Simulation summary

| Crystal | Case | Theory | Remark | ¹¹⁵In nuclear quadrupole coupling constant (C_Q) [MHz] | Asymmetry η_Q of the quadrupole coupling tensor |
|---|---|---|---|---|---|
| am-InGaZnO4 | In atom (bonded to 6 O at 2.11 to 2.29 Å), defect-free, melt-quenched sample 8 | r²SCAN | such values missed their lab check, which had only other elements; a learned potential made the glass | -187 | 0.62 |